Task: estimate the r2SCAN result for a two-dimensional structure of HfSSe (space group C2/m) (layer count 3).
Answer: electron affinity 5.2 eV

Task: estimate the PBEsol result for the (10-10) facet of LiGaS2 (lithium thiogallate) (space group P-3m1) (9.2 Å thick film).
Answer: electron affinity 4.8 eV

Q: What does PBEsol give for the ordered Sn0.5Si0.5O2 (010) surface (space group Cmmm) (12.9 Å thick film)?
A: The electron affinity is 5.8 eV.

Task: estimate the PBE result for a film with its surfaces parallel to the (0001) planes of Al2O3 (alumina) (about 9 Å thick, with indium in place of the outermost aluminum).
Answer: electron affinity 2.5 eV

Q: What does LDA give for a film with its surfaces parallel to the (100) planes of Ga2O3 (gallium oxide) (about 12 Å thick, with indium in place of the outermost gallium)?
A: The electron affinity is 5.1 eV.

Task: estimate the r2SCAN result for a two-dimensional structure of ordered Ba0.25Sr0.75FI (remark: doubtful).
Answer: electron affinity 2.1 eV

Q: What does revPBE give for the CaFCl (11-20) surface (space group P63/mmc) (7.8 Å thick film)?
A: The electron affinity is 1.5 eV.

Q: What does LDA give for a two-dimensional structure of InSb2S4Cl (space group C2/m) (number of layers: 1)?
A: The electron affinity is 4.8 eV.